Simulation summary

AgAuPdSn (space group F-43m), (110) surface, 9.2 Å film | DFT (r2SCAN) | mean nearest-neighbour distance 2.780 Å | height difference between the highest and lowest nuclei in the film 7.619 Å | minimum atomic pair distance r_min 2.717 Å
YTaN₂O(100) surface (space group Pnma), 5.7 Å thick layer | hybrid DFT (HSE06) | mean nearest-neighbour distance 1.982 Å | height difference between the highest and lowest nuclei in the film 4.689 Å | minimum atomic pair distance r_min 1.882 Å
LaLuO₃(112̄0) surface (space group P3m1), 7.5 Å thick layer | DFT (r2SCAN) | mean nearest-neighbour distance 2.190 Å | height difference between the highest and lowest nuclei in the film 6.001 Å | minimum atomic pair distance r_min 2.117 Å
Sn2Te3 (space group Pnma), sheet, 2 layers | r²SCAN+rVV10 | mean nearest-neighbour distance 2.942 Å | distance between the outermost atomic planes 15.77 Å | average interlayer spacing 8.154 Å
MoGeO₂(112̄0) surface (space group R3̄m), 8.4 Å thick layer | DFT (r2SCAN) | mean nearest-neighbour distance 2.046 Å | height difference between the highest and lowest nuclei in the film 7.252 Å | minimum atomic pair distance r_min 1.959 Å
ZrTa₂NbN₄(112̄0) surface (space group P6̄m2), 4.5 Å thick layer | DFT (r2SCAN) | mean nearest-neighbour distance 2.033 Å | height difference between the highest and lowest nuclei in the film 3.034 Å | minimum atomic pair distance r_min 1.960 Å
Cu₂HfSe₃(110) surface (space group C2/m), 7.5 Å thick layer | hybrid DFT (HSE06) | mean nearest-neighbour distance 2.393 Å | height difference between the highest and lowest nuclei in the film 8.160 Å | minimum atomic pair distance r_min 2.335 Å
Pb2CdSe2Te (space group P-3m1), (11-20) surface, 8.6 Å film | hybrid DFT (HSE06) | mean nearest-neighbour distance 2.790 Å | height difference between the highest and lowest nuclei in the film 7.167 Å | minimum atomic pair distance r_min 2.632 Å
Ti₄VGa₅(101) surface (space group P4/mmm), 8.1 Å thick layer | DFT (r2SCAN) (remark: doubtful) | mean nearest-neighbour distance 2.664 Å | height difference between the highest and lowest nuclei in the film 7.394 Å | minimum atomic pair distance r_min 2.539 Å
Ta₈Rh, thin (110)-oriented layer, approx. thickness 14 Å, V instead of the outermost Ta | DFT (PBEsol) | mean nearest-neighbour distance 2.633 Å | distance between the outermost atomic planes 10.86 Å | nearest-neighbor distance between a substituted site and the rest of the film 2.488 Å
La₂PbI₂ (space group P3̄m1), nanosheet, 1L nanosheet | r²SCAN+D3(BJ) | mean nearest-neighbour distance 3.275 Å | distance between the outermost atomic planes 7.550 Å | unit-cell parameter a 4.652 Å
MoAl₄(101) surface (space group I4/m), 12.4 Å thick layer | DFT (r2SCAN) | mean nearest-neighbour distance 2.637 Å | height difference between the highest and lowest nuclei in the film 11.62 Å | minimum atomic pair distance r_min 2.580 Å